Task: estimate the r2SCAN+rVV10 result for CsErSe₂ in R3̄m.
Answer: rigidity modulus 26 GPa and elastic modulus 64 GPa

Q: What does r2SCAN give for C15 ZrCo₂ in Fd3̄m?
A: The rigidity modulus is 76 GPa and the elastic modulus is 199 GPa.

Q: What does r2SCAN give for CaCoSi₂ in P2₁/m?
A: The rigidity modulus is 69 GPa and the elastic modulus is 171 GPa.

Q: What does r2SCAN give for D022 TiAl₃ in I4/mmm?
A: The rigidity modulus is 97 GPa and the elastic modulus is 228 GPa.
Experimentally, it has a shear modulus of 93 GPa (tI8, polycrystal, average of single-crystal constants) and a Young's modulus of 220 GPa (nanoindentation).

Task: estimate the r2SCAN result for ZnIn2SiAs4 in I-42m.
Answer: rigidity modulus 36 GPa and elastic modulus 91 GPa

Task: estimate the r2SCAN result for orthorhombic Ba₂SiO₄ in Pnma.
Answer: rigidity modulus 38 GPa and elastic modulus 98 GPa

Q: What does r2SCAN give for Ag₈Se in Cmmm?
A: The rigidity modulus is 23 GPa and the elastic modulus is 63 GPa.

Task: estimate the r2SCAN+rVV10 result for Hg₃TeS₂ in Cc.
Answer: rigidity modulus 13 GPa and elastic modulus 36 GPa

Q: What does r2SCAN+U+rVV10 give for Pr₂CuFeO₆ in P2₁/c?
A: The rigidity modulus is 81 GPa and the elastic modulus is 210 GPa.

Task: estimate the r2SCAN result for ZrCo₂Si₂ in I4/mmm.
Answer: rigidity modulus 125 GPa and elastic modulus 311 GPa

Q: What does r2SCAN+U give for CuZnW2O8 in P-1?
A: The rigidity modulus is 56 GPa and the elastic modulus is 149 GPa.

Q: What does r2SCAN give for ThNi₂Al in P6₃/mmc?
A: The rigidity modulus is 45 GPa and the elastic modulus is 120 GPa.

Task: estimate the r2SCAN result for Tl₂HgSnS₄ in I4̄2m.
Answer: rigidity modulus 11 GPa and elastic modulus 28 GPa

Q: What does r2SCAN give for Cr2Ir in Fd-3m?
A: The rigidity modulus is 155 GPa and the elastic modulus is 398 GPa.

Q: What does r2SCAN+rVV10 give for AlGeTe3 in R-3?
A: The rigidity modulus is 18 GPa and the elastic modulus is 45 GPa.

Task: estimate the r2SCAN result for Sc₃AsS₂ in Immm.
Answer: rigidity modulus 62.3 GPa and elastic modulus 155 GPa

Task: estimate the r2SCAN result for MnFe2Co3 in P-3m1.
Answer: rigidity modulus 127 GPa and elastic modulus 315 GPa

Task: estimate the r2SCAN result for CaAlSi2 in P-3m1.
Answer: rigidity modulus 40 GPa and elastic modulus 99 GPa

Q: What does r2SCAN give for Rh?
A: The rigidity modulus is 162 GPa and the elastic modulus is 409 GPa.
Measurements on it find a shear modulus of 150 GPa (fcc) and a Young's modulus of 379 GPa (fcc, 293 K).

Task: estimate the r2SCAN+rVV10 result for Nd2Zr3O8Cl2 in Pbcn.
Answer: rigidity modulus 41 GPa and elastic modulus 104 GPa

Q: What does r2SCAN+rVV10 give for ordered AuI₁.₅Cl₀.₅ in P1̄?
A: The rigidity modulus is 5 GPa and the elastic modulus is 13 GPa.

Q: What does r2SCAN+U give for Fe₄O₅ in Cmcm?
A: The rigidity modulus is 65 GPa and the elastic modulus is 176 GPa.

Q: What does r2SCAN give for ThB2C in R-3m?
A: The rigidity modulus is 129 GPa and the elastic modulus is 314 GPa.

Q: What does r2SCAN give for CuGeAsSe in Pca2₁?
A: The rigidity modulus is 35 GPa and the elastic modulus is 90 GPa.